Simulation summary

A two-dimensional structure of Sb$_2$SeTe$_2$ (+0.75% biaxial strain in its plane) was studied in DFT (PBE), where its theoretical electronic band gap equals 0.79 eV.
Within SevenNet-l3i5 (machine-learned potential), Hg2Zn4Se3Te3 in P3m1 (+4.5% shear strain between [11-20] and [0001]) (remark: without LO-TO splitting) is found to have a highest phonon wavenumber at q = 0 (without LO–TO splitting) of 192 cm^-1.
MgZnF4 in Cmmm (-0.75% biaxial strain in the (001) plane) was studied in PET-OMAD-S (machine-learned potential), where its V/N equals 11.2 Å³ per atom.
intermetallic IrRh in No. 123 was studied in vdW-DF-cx (remark: without LO-TO splitting), where its highest phonon wavenumber at q = 0 (without LO–TO splitting) equals 221 cm^-1.